Rb3Bi2Br3Cl6 (P321) was studied in r2SCAN+rVV10, where its magnitude of the Br quadrupole coupling constant equals 159 MHz, its Br NQR frequency ν<sub>NQR</sub> (highest line) equals 79.7 MHz, its V<sub>zz</sub> at the Cl nucleus equals 11.3 ×10²¹ V/m², its (V<sub>xx</sub> − V<sub>yy</sub>)/V<sub>zz</sub> at the Cl site equals 0.07, its magnitude of the Cl quadrupole coupling constant equals 22.3 MHz and its Cl NQR frequency ν<sub>NQR</sub> (highest line) equals 11.2 MHz.
ScHfPt<sub>4</sub>Al<sub>2</sub> (P-6m2, hexagonal) was studied in DFT (r2SCAN), where its magnitude of the Hf quadrupole coupling constant equals 1211 MHz, its Hf NQR frequency ν<sub>NQR</sub> (highest line) equals 259 MHz, its V<sub>zz</sub> at the Al nucleus equals 3.75 ×10²¹ V/m², its (V<sub>xx</sub> − V<sub>yy</sub>)/V<sub>zz</sub> at the Al site equals 0.00, its magnitude of the Al quadrupole coupling constant equals 13.3 MHz and its Al NQR frequency ν<sub>NQR</sub> (highest line) equals 3.98 MHz.
Cs2LiPS4 (Fddd) was studied in r2SCAN+rVV10, where its magnitude of the S quadrupole coupling constant equals 31.8 MHz and its S NQR frequency ν<sub>NQR</sub> (highest line) equals 15.9 MHz.
Within DFT (r2SCAN), Hf<sub>2</sub>ZrAs (Cmcm, orthorhombic) is found to have a magnitude of the Zr quadrupole coupling constant of 31.5 MHz, a Zr NQR frequency ν<sub>NQR</sub> (highest line) of 8.68 MHz, a V<sub>zz</sub> at the As nucleus of -4.40 ×10²¹ V/m², a (V<sub>xx</sub> − V<sub>yy</sub>)/V<sub>zz</sub> at the As site of 0.67, a magnitude of the As quadrupole coupling constant of 33.1 MHz and an As NQR frequency ν<sub>NQR</sub> (highest line) of 17.7 MHz.
Within DFT (r2SCAN), Ca<sub>2</sub>SbO<sub>2</sub>Se<sub>2</sub> (C2/m, monoclinic) is found to have a magnitude of the Sb quadrupole coupling constant of 86.2 MHz, a Sb NQR frequency ν<sub>NQR</sub> (highest line) of 23.7 MHz, a V<sub>zz</sub> at the O nucleus of 6.43 ×10²¹ V/m², a (V<sub>xx</sub> − V<sub>yy</sub>)/V<sub>zz</sub> at the O site of 0.05, a magnitude of the O quadrupole coupling constant of 3.98 MHz and an O NQR frequency ν<sub>NQR</sub> (highest line) of 1.19 MHz.
Within DFT (r2SCAN), Sr<sub>3</sub>Ni<sub>4</sub>Ga<sub>4</sub> (I-43m, cubic) is found to have a magnitude of the Ni quadrupole coupling constant of 1.75 MHz, a Ni NQR frequency ν<sub>NQR</sub> (highest line) of 0.874 MHz, a V<sub>zz</sub> at the Ga nucleus of -9.10 ×10²¹ V/m², a (V<sub>xx</sub> − V<sub>yy</sub>)/V<sub>zz</sub> at the Ga site of 0.00, a magnitude of the Ga quadrupole coupling constant of 37.6 MHz and a Ga NQR frequency ν<sub>NQR</sub> (highest line) of 18.8 MHz.
Within DFT (r2SCAN), BaMgPtAg (R3m) is found to have a magnitude of the Mg quadrupole coupling constant of 13.3 MHz, a Mg NQR frequency ν<sub>NQR</sub> (highest line) of 3.99 MHz, a V<sub>zz</sub> at the Ag nucleus of 9.05 ×10²¹ V/m² and a (V<sub>xx</sub> − V<sub>yy</sub>)/V<sub>zz</sub> at the Ag site of 0.00.
TiCr<sub>2</sub>Mn<sub>3</sub> (P4/mmm, tetragonal) was studied in DFT (r2SCAN), where its magnitude of the Cr quadrupole coupling constant equals 3.28 MHz and its Cr NQR frequency ν<sub>NQR</sub> (highest line) equals 1.64 MHz.
Within DFT (r2SCAN), Hf<sub>4</sub>InAsN<sub>2</sub> (P-6m2, hexagonal) is found to have a magnitude of the As quadrupole coupling constant of 17.8 MHz, an As NQR frequency ν<sub>NQR</sub> (highest line) of 8.88 MHz, a V<sub>zz</sub> at the N nucleus of -0.36 ×10²¹ V/m², a (V<sub>xx</sub> − V<sub>yy</sub>)/V<sub>zz</sub> at the N site of 0.00, a magnitude of the N quadrupole coupling constant of 0.177 MHz and a N NQR frequency ν<sub>NQR</sub> (highest line) of 0.133 MHz.
Within DFT (r2SCAN), LaAuGaAl<sub>2</sub> (Imm2, orthorhombic) is found to have a magnitude of the Ga quadrupole coupling constant of 21.7 MHz and a Ga NQR frequency ν<sub>NQR</sub> (highest line) of 12.1 MHz.
TaNb<sub>6</sub>Ru (I4/mmm, tetragonal) was studied in DFT (r2SCAN), where its magnitude of the Ru quadrupole coupling constant equals 17.7 MHz and its Ru NQR frequency ν<sub>NQR</sub> (highest line) equals 5.32 MHz.
Within DFT (r2SCAN), SrMgAu (P-62m) is found to have a magnitude of the Mg quadrupole coupling constant of 4.24 MHz and a Mg NQR frequency ν<sub>NQR</sub> (highest line) of 1.21 MHz.
Y<sub>2</sub>GaGe (P2<sub>1</sub>/m, monoclinic) was studied in DFT (r2SCAN), where its magnitude of the Ge quadrupole coupling constant equals 23.8 MHz and its Ge NQR frequency ν<sub>NQR</sub> (highest line) equals 3.95 MHz.
C<sub>16</sub>H<sub>14</sub>CoN<sub>4</sub>O<sub>2</sub>S<sub>2</sub> (P-1, triclinic) was studied in r2SCAN+rVV10, where its magnitude of the O quadrupole coupling constant equals 11.5 MHz, its O NQR frequency ν<sub>NQR</sub> (highest line) equals 3.38 MHz, its V<sub>zz</sub> at the S nucleus equals 20.8 ×10²¹ V/m², its (V<sub>xx</sub> − V<sub>yy</sub>)/V<sub>zz</sub> at the S site equals 0.23, its magnitude of the S quadrupole coupling constant equals 34.9 MHz and its S NQR frequency ν<sub>NQR</sub> (highest line) equals 17.6 MHz.
Within DFT (r2SCAN), RhGeSbO<sub>6</sub> (P-31c, trigonal) is found to have a magnitude of the O quadrupole coupling constant of 8.52 MHz and an O NQR frequency ν<sub>NQR</sub> (highest line) of 2.52 MHz.
Ba<sub>2</sub>MgAg<sub>6</sub>Al (R-3m, rhombohedral) was studied in DFT (r2SCAN), where its magnitude of the Mg quadrupole coupling constant equals 10.9 MHz, its Mg NQR frequency ν<sub>NQR</sub> (highest line) equals 3.28 MHz, its V<sub>zz</sub> at the Ag nucleus equals -7.91 ×10²¹ V/m², its (V<sub>xx</sub> − V<sub>yy</sub>)/V<sub>zz</sub> at the Ag site equals 0.63, its V<sub>zz</sub> at the Al nucleus equals 2.11 ×10²¹ V/m² and its (V<sub>xx</sub> − V<sub>yy</sub>)/V<sub>zz</sub> at the Al site equals 0.00.